DFT results

La4AgS7 (C2/m)
functional: SevenNet-0 (machine-learned potential)
lowest optical phonon at the zone centre (negative if imaginary): 28.96 cm⁻¹

Co2TiZr (Fm-3m, cubic)
functional: WC
density of states within about 0.2 eV of the Fermi level: 1.087 states/eV per atom
mean Fermi velocity: 2.802 10⁵ m/s
spin polarisation near the Fermi level: 15.72 %
largest spin moment on one atom: 0.881 μB

LiTiPtGa (F-43m), on the lattice of LiZrPtGa
functional: DFT (r2SCAN)
hole mass (harmonic mean over directions): 0.982 m_e
median energy of the optical transitions: 2.462 eV

Sn2Pd2YCa (P-3m1, trigonal)
functional: DFT (PBEsol)
volume: 22 Å³ per atom

Cu3AsSe4 (P-43m, cubic)
functional: BEEF-vdW
density of states within about 0.2 eV of the Fermi level: 0.518 states/eV per atom

MgFeHf2 (P4/mmm, tetragonal)
functional: DFT-LDA
volume: 18 Å³ per atom

ScLuNa2Te4 (P2/m, monoclinic)
functional: PET-OMat-S (machine-learned potential)
lowest optical phonon at the zone centre (negative if imaginary): 46.87 cm⁻¹

Ni6Mn (C2/m, monoclinic)
functional: SevenNet-l3i5 (machine-learned potential)
formation energy: 0.0 eV per atom